First-principles data

DFT (LDA) run on RuPd2O6 (P-31m) finished: total magnetic moment per atom = 0.2 Bohr magnetons per atom
DFT (PBEsol) run on Pd5CdP (P4/mmm), As substituting for P, 1 in 4 finished: DOS near EF (about ±0.4 eV) = 0.426 states/eV per atom
DFT (PBEsol) run on barium cobaltate (R-3m), substitutional manganese impurity at the cobalt site (site 1 of 2), 1 of 6 replaced finished: DOS near EF (about ±0.4 eV) = 0.553 states/eV per atom, DOS spin polarization near EF = -47.55 %, net spin magnetisation per cell = 7.978 μB, highest spin moment of any atom = 2.318 μB
HISS run on CdSiN2 (Pna2_1), (010) slab, film 16.7 angstroms in thickness finished: CBM depth below vacuum = 3.2 eV
AM05 run on akimotoite (magnesium metasilicate), substitutional ruthenium impurity at the magnesium site, 1 of 14 replaced (remark: doubtful: it includes the strain energy of another functional's geometry) finished: energy of substitution = 6.3 eV
r2SCAN+SOC run on Sn2Ag2Ba (I4/mmm), (100) slab, film 9.6 angstroms in thickness finished: electron work function = 3.7 eV
HISS run on Cd3Mg2Se3Te2 (R3m), (11-20) slab, film 6.6 angstroms in thickness finished: calculated VBM–CBM gap = 2.8 eV
rVV10 run on Ga2S2Te (R-3m), 2D form, layer number N = 1 finished: formation energy from the elements = -0.4 eV atom⁻¹